{"compound": "ordered Mg0.25Cd0.5Zn0.25O", "space_group": "P3m1", "method": "HSE06", "computed energy band gap [eV]": 1.53}
{"compound": "Hf3S4Se2", "system": "2D sheet, uniaxially strained in-plane by +1%, normal to a shortest lattice vector, remaining dimensions unchanged", "method": "PBE0@PBE", "computed energy band gap [eV]": 2.49}
{"compound": "Cs2Se3", "space_group": "Cmc21", "method": "PBE", "computed energy band gap [eV]": 0.72}
{"compound": "AlB2N3", "space_group": "Cmc21", "system": "under 12 GPa pressure", "method": "AM05", "computed energy band gap [eV]": 4.17}